DFT results

Within DFT (LDA), In3Ga2P3As2 (space group Imm2, orthorhombic) is found to have a lowest optical phonon frequency at Γ (imaginary shown as negative) of 49.53 1/cm. In3GaAlP5 (space group Imm2) was studied in DFT (PBEsol), where its lowest optical phonon frequency at Γ (imaginary shown as negative) equals 55.60 1/cm. Within PET-OMat-S (machine-learned potential), MnFe3 (space group Cmmm, orthorhombic) is found to have a lowest optical phonon frequency at Γ (imaginary shown as negative) of 103.6 1/cm. Within PET-MAD-S 1.6 (machine-learned potential), WMo2N3 (space group P-6m2) is found to have a lowest optical phonon frequency at Γ (imaginary shown as negative) of 62.50 1/cm.